{"compound": "NaBaHgBi", "space_group": "F-43m", "method": "HSE06", "computed energy gap [eV]": 1.08}
{"compound": "WS2", "system": "sheet, +1% biaxial strain in its plane", "method": "HSE06", "computed energy gap [eV]": 2.01}